* clean amorphous HfO2 after addition of HF at 10.0 nm⁻², recoil ejection of HF from the surface, recoil group: whole HF, direction: outward normal, surface attachment: 1 F-Hf bond, depth of group's F below highest atom: 1.84 Å, cell: 1.19 nm², temperature: 0 K: r2SCAN molecular dynamics (remark: not checked against measurements; may be off, as the trajectory didn't conserve energy well; a learned potential made the glass) estimated final outward KE of escaped HF following a recoil of 1.57 eV 0.06 eV